Calculated properties

Diffusion of interstitial indium in cubic Y2O3 (path: the lowest for long-range travel, charge +1) was studied in HSE06 (remark: not checked against measurements), where its lowest eigenvalue of the saddle-point elastic dipole tensor relative to the orientation-averaged ground state (positive for lattice expansion) equals 0.2 eV, its ΔP_2 (ΔP_1 ≤ ΔP_2 ≤ ΔP_3), principal values of the saddle-point elastic dipole minus the orientation-averaged ground-state dipole, positive = expansive equals 4.9 eV and its largest principal value of the saddle-point elastic dipole tensor relative to the orientationally averaged ground-state dipole tensor (positive for lattice expansion) equals 8.0 eV.

Diffusion of interstitial gold in anatase TiO2 (I41/amd) (path: the lowest for long-range travel, charge +3) was studied in PBEsol (remark: not checked against measurements), where its lowest eigenvalue of the saddle-point elastic dipole tensor relative to the orientation-averaged ground state (positive for lattice expansion) equals -4.7 eV, its ΔP_2 (ΔP_1 ≤ ΔP_2 ≤ ΔP_3), principal values of the saddle-point elastic dipole minus the orientation-averaged ground-state dipole, positive = expansive equals 4.0 eV and its largest principal value of the saddle-point elastic dipole tensor relative to the orientationally averaged ground-state dipole tensor (positive for lattice expansion) equals 9.4 eV.

Fe migration by the interstitial mechanism in rutile GeO2 (P42/mnm) (path: the lowest for long-range travel along one line, charge +2) was studied in PBEsol (remark: a change of spin could lower the barrier; the supercell may bias an open shell's anisotropy; not checked against measurements), where its lowest eigenvalue of the saddle-point elastic dipole tensor relative to the orientation-averaged ground state (positive for lattice expansion) equals 0.8 eV, its ΔP_2 (ΔP_1 ≤ ΔP_2 ≤ ΔP_3), principal values of the saddle-point elastic dipole minus the orientation-averaged ground-state dipole, positive = expansive equals 4.4 eV and its largest principal value of the saddle-point elastic dipole tensor relative to the orientationally averaged ground-state dipole tensor (positive for lattice expansion) equals 4.4 eV.

Within RPBE, Au migration by the vacancy mechanism in rock-salt TaC (Fm-3m) (path: the lowest for long-range travel, on Ta's site, paired with a vacancy of Ta) (remark: a rival form or path lies close; not checked against measurements) is found to have a lowest eigenvalue of the saddle-point elastic dipole tensor relative to the orientation-averaged ground state (positive for lattice expansion) of 2.8 eV, a ΔP_2 (ΔP_1 ≤ ΔP_2 ≤ ΔP_3), principal values of the saddle-point elastic dipole minus the orientation-averaged ground-state dipole, positive = expansive of 5.5 eV and a largest principal value of the saddle-point elastic dipole tensor relative to the orientationally averaged ground-state dipole tensor (positive for lattice expansion) of 11.7 eV.

Within r2SCAN, diffusion of interstitial gold in A-type La2O3 (path: the lowest for long-range travel within one plane, charge +1) (remark: a rival form or path lies close; not checked against measurements) is found to have a lowest eigenvalue of the saddle-point elastic dipole tensor relative to the orientation-averaged ground state (positive for lattice expansion) of -5.7 eV, a ΔP_2 (ΔP_1 ≤ ΔP_2 ≤ ΔP_3), principal values of the saddle-point elastic dipole minus the orientation-averaged ground-state dipole, positive = expansive of -4.5 eV and a largest principal value of the saddle-point elastic dipole tensor relative to the orientationally averaged ground-state dipole tensor (positive for lattice expansion) of -1.7 eV.

Calcium-vacancy-assisted migration of calcium-site tin in fluorite CaF2 (path: the lowest for long-range travel, charge 0) was studied in PBEsol (remark: a rival form or path lies close; not checked against measurements), where its lowest eigenvalue of the saddle-point elastic dipole tensor relative to the orientation-averaged ground state (positive for lattice expansion) equals 1.3 eV, its ΔP_2 (ΔP_1 ≤ ΔP_2 ≤ ΔP_3), principal values of the saddle-point elastic dipole minus the orientation-averaged ground-state dipole, positive = expansive equals 9.9 eV and its largest principal value of the saddle-point elastic dipole tensor relative to the orientationally averaged ground-state dipole tensor (positive for lattice expansion) equals 16.3 eV.

Br migration by the interstitial mechanism in zinc-blende GaAs (F-43m) (path: the lowest for long-range travel, charge +1) was studied in PBEsol (remark: the same calculation in r2SCAN missed its lab check), where its lowest eigenvalue of the saddle-point elastic dipole tensor relative to the orientation-averaged ground state (positive for lattice expansion) equals -0.5 eV, its ΔP_2 (ΔP_1 ≤ ΔP_2 ≤ ΔP_3), principal values of the saddle-point elastic dipole minus the orientation-averaged ground-state dipole, positive = expansive equals 0.3 eV and its largest principal value of the saddle-point elastic dipole tensor relative to the orientationally averaged ground-state dipole tensor (positive for lattice expansion) equals 6.7 eV.

Diffusion of interstitial sulfur in cubic InP (F-43m) (path: the lowest for long-range travel, charge 0) was studied in r2SCAN (remark: this method missed its lab check), where its lowest eigenvalue of the saddle-point elastic dipole tensor relative to the orientation-averaged ground state (positive for lattice expansion) equals -3.4 eV, its ΔP_2 (ΔP_1 ≤ ΔP_2 ≤ ΔP_3), principal values of the saddle-point elastic dipole minus the orientation-averaged ground-state dipole, positive = expansive equals 3.0 eV and its largest principal value of the saddle-point elastic dipole tensor relative to the orientationally averaged ground-state dipole tensor (positive for lattice expansion) equals 3.7 eV.